## Pt8Ir (I4/mmm, No. 139)
optB88-vdW results
volume per atom: 15.6 Å³ per atom

## AlGaInP3 (P1, No. 1)
r2SCAN results
unit-cell edge length a: 3.959 Å
b lattice parameter: 6.878 Å
lattice parameter c: 10.48 Å

## zinc-blende InAs (F-43m), Na substituting for In, 1 in 16
TM results
remark: doubtful: the moment doesn't fit the electron count, so bands are partly filled on this k-mesh
calculated highest occupied to lowest unoccupied eigenvalue gap: 0.000 eV

## tetragonal perovskite barium titanium oxide
HSE06 results
unit-cell edge length a: 3.955 Å
lattice parameter c: 4.109 Å
experimental value: a = 3.992, c = 4.036 Å (tetragonal perovskite, 298 K)

## In8Sn3 (C2/m), (110) surface, 8.7 Å film
PET-OMat-S (machine-learned potential) results
surface formation energy: 0.32 J/m2

## PdMnTe (R3m, No. 160), Mg replacing Mn, 1 in 8
PBEsol results
unit-cell edge length a: 4.399 Å
lattice parameter c: 10.83 Å
average distance from the impurity site to the 4 nearest atoms: 2.712 Å
volume change per atom: 0.655 %

## ordered Cd0.5Zn0.5Te (Cm, No. 8)
TASK results
calculated widest band gap in the vicinity of the Fermi level: 2.155 eV
calculated highest occupied to lowest unoccupied eigenvalue gap: 2.155 eV

## Al2MoNb2 (P-1, No. 2)
PBEsol results
density of electronic states g(E) within roughly 0.4 eV on either side of the Fermi level: 0.687 states/eV per atom

## InAlSe2 (I4/mcm), (100) surface, 4.1 Å film
SG4 results
surface formation energy: 0.26 J/m2

## WZn3N4 (Pmn2_1, No. 31), Au replacing Zn (site 2 of 2), 1 in 12
HSE06 results
unit-cell edge length a: 6.529 Å
b lattice parameter: 5.698 Å
lattice parameter c: 5.377 Å
average distance from the impurity site to the 4 nearest atoms: 2.247 Å
volume change per atom: 1.691 %

## Na2H6N4C4O5F (Cm, No. 8), close pair
HISS results
remark: doubtful: it includes the strain energy of another functional's geometry
pairwise interaction energy ΔE_int (positive = repulsive): -1.378 eV

## Nb2Ti3ZrSc2C8 (C2/m, No. 12)
r2SCAN+rVV10 results
density of electronic states g(E) within roughly 0.4 eV on either side of the Fermi level: 0.161 states/eV per atom
excess enthalpy over a mechanical mixture of Imma ScZr2NbC4 and Imma ScTi2NbC4: 26.36 meV/atom

## Zr5Sb4 (P6_3/mcm, No. 193), Hf replacing Zr (7-fold site), 5% Hf
r2SCAN results
density of electronic states g(E) within roughly 0.4 eV on either side of the Fermi level: 0.556 states/eV per atom

## SnIn2MgO6 (R3, No. 146), neutral Sn vacancy, 40-atom cell, from the pure elements
HSE06 results
remark: doubtful: it includes the strain energy of another functional's geometry
energy of formation: 11.93 eV

## Th2S2SeH2, nanosheet
HSE06 results
unit-cell edge length a: 4.015 Å
thickness excluding van der Waals radii: 7.253 Å

## VCu2RbS4 (Ama2, No. 40), K replacing Rb, 1 in 4
mBEEF results
remark: doubtful: it includes the strain energy of another functional's geometry
substitution energy: 0.18 eV

## CuClI (P-1, No. 2)
PET-MAD-S 1.6 (machine-learned potential) results
volume per atom: 26.7 Å³ per atom

## NbTaAg6S8 (P-4m2, No. 115), neutral Ag vacancy (site 3 of 3), 32-atom cell
HSE06 results
calculated widest band gap in the vicinity of the Fermi level: 2.575 eV
calculated highest occupied to lowest unoccupied eigenvalue gap: 0.000 eV

## SnTl2F2Br2Cl2 (C2/m, No. 12)
r2SCAN+rVV10 results
volume per atom: 25.6 Å³ per atom

## Co2Sc5 (C2/c, No. 15)
SOGGA results
remark: doubtful: it includes the strain energy of another functional's geometry
formation energy: -0.20 eV atom⁻¹

## (110) Pt5TiMg4 surface (P4/mmm, No. 123), 6.2 Å film
HSE06 results
work function φ: 4.23 eV

## Al6PAs5 (Cm, No. 8)
PET-OMAD-S (machine-learned potential) results
G_H: 37.04 GPa
VRH-averaged elastic modulus E: 94.44 GPa
Poisson's ratio (Hill): 0.275
empirically estimated Vickers hardness: 5.594 GPa
longitudinal acoustic velocity (polycrystalline average): 5.840 km s⁻¹
transverse elastic wave velocity in the polycrystal: 3.255 km s⁻¹

## LiCd2GaS4 (I-42m)
PBEsol results
bulk modulus B_0: 53 GPa

## Ta3MoAs3P (Cm), (010) surface, 8.4 Å film
mBEEF results
remark: doubtful: it includes the strain energy of another functional's geometry
surface formation energy: 2.34 J/m2

## BaAu2Sn (P63/mmc), Cu substituting for Au, 25% Cu
HSE06 results
density of electronic states g(E) within roughly 0.4 eV on either side of the Fermi level: 0.329 states/eV per atom

## LaTe2S, neutral La vacancy in a sheet, 32-atom cell
PBEsol results
remark: doubtful
work function φ: 5.15 eV

## (110) InSnAgSe3 surface (Cmcm, No. 63), 11.3 Å film
r2SCAN+rVV10 results
ionization energy: 5.55 eV

## VMnInF6 (P312, No. 149)
PBEsol results
total magnetic moment per atom: 0.78 Bohr magnetons per atom

## Ba2Zn2PAsO (Cm), (010) surface, 6.1 Å film
SevenNet-l3i5 (machine-learned potential) results
surface formation energy: 0.55 J/m2

## Hf2RhNiCu2Al2 (P-4m2)
vdW-DF2 results
density of electronic states g(E) within roughly 0.4 eV on either side of the Fermi level: 0.525 states/eV per atom

## L10 iron platinum (P4/mmm, No. 123), Sn replacing Fe, 1 in 16
r2SCAN results
unit-cell edge length a: 2.749 Å
lattice parameter c: 3.745 Å
average distance from the impurity site to the 12 nearest atoms: 2.785 Å
volume change per atom: 1.764 %

## AgMgRbTe2, (100)-oriented film, about 9 Å thick, with S for the outermost Te
GAM results
ionization energy: 3.73 eV